First-principles data

| compound | case | method | remark | ¹⁷O quadrupolar coupling constant C_Q [MHz] |
|---|---|---|---|---|
| a-InGaZnO<sub>4</sub> (low density, 5.24 g/cc) | O atom (bonded to 2 Ga and 1 Zn; 3.94 Å from the defect) at an O vacancy (charge +2; the missing O was bonded to 2 Ga and 1 Zn; nearest metals Ga at 2.3 Å, Ga at 2.8 Å, Zn at 3.4 Å and In at 4.0 Å) | HSE06 on r²SCAN geometries | such values missed their lab check; a learned potential made the glass | 5.74 |